Calculated properties

Calculations on cubic C(111) contacted by WC(11-20), fit 2 with r2SCAN+rVV10 with HSE06 band edges (remark: this method failed a lab check: a barrier's change between two metals on one substrate) yield an electron injection barrier of 4.08 eV and a hole injection barrier of 1.22 eV. Calculations on C2/c Lu2SiO5(20-1) on C2/c Y2SiO5(20-1) with r2SCAN+rVV10 with HSE06 band edges yield a hole barrier from Lu2SiO5 into Y2SiO5 of 0.147 eV and an electron barrier from Y2SiO5 into Lu2SiO5 of 0.103 eV. With r2SCAN+rVV10 with HSE06 band edges, we obtain for Li2Te(110) contacted by Pt(110), fit 3 (remark: this method failed a lab check: a barrier's change between two metals on one substrate) an electron injection barrier of 1.46 eV and a hole injection barrier of 1.46 eV. Calculations on I41md TaAs(103) on Fm-3m CdF2(111) with r2SCAN+rVV10 yield a smallest cross-interface atomic separation of 2.04 Å and an interface dipole (ID) of 0.134 eV. Calculations on Si(111) with a cubic C(111) overlayer with r2SCAN+rVV10 yield a smallest cross-interface atomic separation of 1.95 Å. With r2SCAN+rVV10 with HSE06 band edges, we obtain for SrF2(111) on top of InSe(0001) (P-6m2) a hole barrier from SrF2 into InSe of -3.88 eV and an electron barrier from InSe into SrF2 of 4.09 eV. Calculations on CdSe/Zn0.625Cd0.375Se0.5Te0.5 on Zn0.125Cd0.875Se(001) with HSE06 + SOC yield an electron barrier from CdSe into Zn0.625Cd0.375Se0.5Te0.5 of 0.659 eV, a hole barrier from CdSe into Zn0.625Cd0.375Se0.5Te0.5 of -0.479 eV, a calculated band gap Eg of CdSe of 1.37 eV and a calculated band gap Eg of Zn0.625Cd0.375Se0.5Te0.5 of 1.55 eV. Calculations on P63/mmc Ru(10-10) on Pm-3m LaPd3(100) with r2SCAN+rVV10 yield a W_sep of 3.84 J m⁻², a smallest cross-interface atomic separation of 2.48 Å and a ΔΦ (Ru relative to LaPd3) of -0.0913 eV. Calculations on Fm-3m DyH2(111) on R-3c Al2O3(0001) with r2SCAN+rVV10 yield a smallest cross-interface atomic separation of 1.75 Å and an interface dipole (ID) of 0.0505 eV. Calculations on ScAlN2(110) [wurtzite (10-10)] with a MgGeN2(100) overlayer, fit 2 with r2SCAN+rVV10 yield a W_sep of 3.87 J m⁻², a smallest cross-interface atomic separation of 1.87 Å and an interface dipole (ID) of 1.07 eV. Calculations on Si3Ge(112) [diamond structure (110)] with a trigonal Si3N4(10-10) overlayer with r2SCAN+rVV10 yield a W_sep of 2.61 J m⁻², a smallest cross-interface atomic separation of 1.72 Å and an interface dipole (ID) of -0.435 eV. With r2SCAN+rVV10 with HSE06 band edges, we obtain for CuRhO2(01-12) contacted by V(100) (remark: this method failed a lab check: a barrier's change between two metals on one substrate) an electron injection barrier of 1.04 eV and a hole injection barrier of 1.25 eV. With r2SCAN, we obtain for hexagonal HfRe3CoIr3 (space group P-6m2, #187) an atomic volume of 14.7 Å³ per atom. With r2SCAN+rVV10 with HSE06 band edges, we obtain for a TeO2/GeS heterobilayer an electron barrier from GeS into TeO2 of 0.144 eV. Calculations on the NiTe2/ML ZrS3 contact with r2SCAN+rVV10 yield a rigid work of separation of 0.294 J m⁻², a height of the monolayer above the substrate surface of 3.46 Å, a WF of the contact of 4.65 eV and a vacuum-level shift ΔE_vac upon sheet adsorption of 0.190 eV. Calculations on Li2S(110) contacted by Ti(10-11), fit 3 with r2SCAN+rVV10 with HSE06 band edges (remark: this method failed a lab check: a barrier's change between two metals on one substrate) yield an electron injection barrier of 0.781 eV and a hole injection barrier of 3.54 eV. With r2SCAN+rVV10 with HSE06 band edges, we obtain for Li2Te(110) on top of BaS(100), fit 2 a hole barrier from Li2Te into BaS of 0.372 eV and an electron barrier from BaS into Li2Te of 0.226 eV. Calculations on La2CBr (space group R-3m) with r2SCAN+rVV10 yield an energy liberated by reaction with solid Al of 0.75 eV per Al atom and a first-stage gravimetric Al uptake capacity of 7.3 %. Calculations on PtSi on ZnS(001) with r2SCAN yield an areal energy density of the interface of 1.03 J m⁻². With r2SCAN+rVV10, we obtain for KZnF3(100) with a SrSnO3(010) overlayer a W_sep of 2.19 J m⁻², a smallest cross-interface atomic separation of 1.93 Å and an interface dipole (ID) of -1.41 eV. With HSE06, we obtain for orthorhombic SrNiO3 (space group Pnma, #62) a calculated VBM–CBM gap of 3.26 eV. Calculations on MgO(100) with a Ba2Nb5O9(001) overlayer with r2SCAN+rVV10 (remark: this method failed a lab check: work of separation) yield a W_sep of 2.00 J m⁻². With r2SCAN+rVV10, we obtain for BaS(100) with a NaCl(100) overlayer a W_sep of 0.295 J m⁻², a smallest cross-interface atomic separation of 3.02 Å and an interface dipole (ID) of 0.101 eV. Calculations on SrCaSn(100) with a Mg2SiO4(010) overlayer with r2SCAN+rVV10 yield a W_sep of 1.56 J m⁻², a smallest cross-interface atomic separation of 2.20 Å and an interface dipole (ID) of 0.0231 eV.